With r²SCAN, we obtain for CsCo3O6 (space group Cmcm) a volume of 14.3 Å³ per atom. With r²SCAN, we obtain for BiMg2O4 (space group C2/m) a volume of 12.9 Å³ per atom.